DFT results

1. hydrogen atom adsorbed on the clean (110) facet of GaSb, coverage 0.63 per nm²: r2SCAN+rVV10 (remark: a self-trapped state could be lower; the gap nearly closes, so it's sensitive to the cell and method) shortest bond from adsorbate H to surface Ga 1.56 Å